Q: What does r2SCAN give for Zr4AlAsN2 (space group P-6m2, #187) (constrained to the Ti4AlAsN2 lattice)?
A: The ρ_ph(300 K) in the ab plane is 23.57 μΩ-cm, the phonon-induced electrical resistivity in the c direction at 300 K is 30.07 μΩ-cm, the λ_ep is 0.314 and the electronic mean free path ℓ at 300 K is 8.640 nm.

Q: What does r2SCAN give for the magnesium cobalt phosphide MgCo6P4 (space group P-6m2, #187)?
A: The ρ_ph(300 K) in the ab plane is 68.98 μΩ-cm, the phonon-induced electrical resistivity in the c direction at 300 K is 54.85 μΩ-cm, the λ_ep is 0.360 and the electronic mean free path ℓ at 300 K is 3.226 nm.

Task: estimate the r2SCAN result for the tungsten molybdenum carbide W3MoC4 (space group P-6m2, #187).
Answer: ρ_ph(300 K) in the ab plane 10.93 μΩ-cm, phonon-induced electrical resistivity in the c direction at 300 K 14.51 μΩ-cm, λ_ep 0.164 and electronic mean free path ℓ at 300 K 23.38 nm

Q: What does PBEsol give for the V-Mo-Al compound V2MoAl (space group P4_2/mmc, #131) (remark: doubtful)?
A: The ρ_ph(300 K) in the ab plane is 123.7 μΩ-cm, the phonon-induced electrical resistivity in the c direction at 300 K is 168.2 μΩ-cm, the λ_ep is 1.586 and the electronic mean free path ℓ at 300 K is 0.765 nm.

Task: estimate the r2SCAN result for the zirconium tantalum silicide Zr2TaSi2 (space group P4/mbm, #127).
Answer: ρ_ph(300 K) in the ab plane 14.41 μΩ-cm, phonon-induced electrical resistivity in the c direction at 300 K 17.16 μΩ-cm, λ_ep 0.174 and electronic mean free path ℓ at 300 K 13.29 nm

Task: estimate the r2SCAN result for BaCaCuGe (space group R3m).
Answer: ρ_ph(300 K) in the ab plane 53.45 μΩ-cm, phonon-induced electrical resistivity in the c direction at 300 K 155.8 μΩ-cm, λ_ep 0.395 and electronic mean free path ℓ at 300 K 4.155 nm

Q: What does r2SCAN give for the Pt-Pd-Cu compound PtPd2Cu (space group P4/mmm, #123)?
A: The ρ_ph(300 K) in the ab plane is 6.988 μΩ-cm, the phonon-induced electrical resistivity in the c direction at 300 K is 6.032 μΩ-cm, the λ_ep is 0.339 and the electronic mean free path ℓ at 300 K is 14.04 nm.

Task: estimate the PBEsol result for the titanium tin oxide Ti6Sn2O (space group P-3m1, #164) (remark: doubtful).
Answer: ρ_ph(300 K) in the ab plane 215.9 μΩ-cm, phonon-induced electrical resistivity in the c direction at 300 K 81.33 μΩ-cm, λ_ep 0.777 and electronic mean free path ℓ at 300 K 1.397 nm

Task: estimate the PBEsol result for the Ti-V-Sn compound Ti2VSn (space group P4/mmm, #123) (constrained to the Ti2TaSn lattice).
Answer: ρ_ph(300 K) in the ab plane 64.51 μΩ-cm, phonon-induced electrical resistivity in the c direction at 300 K 66.39 μΩ-cm, λ_ep 0.698 and electronic mean free path ℓ at 300 K 2.326 nm

Q: What does PBEsol give for BaCu3 (space group R-3m)?
A: The ρ_ph(300 K) in the ab plane is 17.59 μΩ-cm, the phonon-induced electrical resistivity in the c direction at 300 K is 64.61 μΩ-cm, the λ_ep is 0.336 and the electronic mean free path ℓ at 300 K is 7.862 nm.

Task: estimate the PBEsol result for MoP (space group P-6m2).
Answer: ρ_ph(300 K) in the ab plane 11.42 μΩ-cm, phonon-induced electrical resistivity in the c direction at 300 K 8.331 μΩ-cm, λ_ep 0.268 and electronic mean free path ℓ at 300 K 11.23 nm

Task: estimate the PBEsol result for the hafnium titanium carbide Hf2TiC3 (space group I4/mmm, #139) (constrained to the Hf2ZrC3 lattice).
Answer: ρ_ph(300 K) in the ab plane 30.98 μΩ-cm, phonon-induced electrical resistivity in the c direction at 300 K 28.43 μΩ-cm, λ_ep 0.307 and electronic mean free path ℓ at 300 K 11.17 nm